Calculated properties

scalar-relativistic r²SCAN predicts that a two-atom system of uncharged Se and Ba in free space (lowest electronic state found, positive if the Ba end is positive) has an electric dipole moment at an internuclear distance of 1.3 Å of 1.27 D, an electric dipole moment at an internuclear distance of 1.4 Å of 1.74 D, an electric dipole moment at an internuclear distance of 1.5 Å of 2.12 D, an electric dipole moment at an internuclear distance of 1.6 Å of 1.36 D, an electric dipole moment at an internuclear distance of 1.8 Å of 2.91 D and an electric dipole moment at an internuclear distance of 2 Å of 4.91 D.
PBE0-D3(BJ) gives gaseous GaH2Cl a dipole moment of the molecule, μ of 2.05 D, a highest occupied molecular orbital eigenvalue, ε_HOMO of -8.45 eV, a calculated E_gap (HOMO-LUMO) of 6.61 eV, a zero point energy of 38.0 kJ/mol, a S°_298 of 264 J/(mol K) and a harmonic vibrational frequency of the most intense IR band of 2045 cm-1.
PBE0-D3(BJ) predicts that gaseous Mo(N(CH3)2)4 has a static dipole moment of 0.00 D, an orbital energy of the HOMO, ε_HOMO of -3.98 eV, a calculated ΔE_HOMO-LUMO of 3.64 eV, a zero-point vibration energy of 857.1 kJ/mol and an absolute entropy at 298 K and standard pressure of 586 J/(mol K).
scalar-relativistic r²SCAN predicts that a two-atom system of uncharged Se and Ta in free space (lowest electronic state found, positive if the Ta end is positive) has an electric dipole moment at an internuclear distance of 0.8 Å of -1.15 D, an electric dipole moment at an internuclear distance of 0.9 Å of -0.91 D, an electric dipole moment at an internuclear distance of 1 Å of -0.66 D, an electric dipole moment at an internuclear distance of 1.1 Å of -1.51 D, an electric dipole moment at an internuclear distance of 1.2 Å of -1.97 D and an electric dipole moment at an internuclear distance of 1.3 Å of -1.33 D.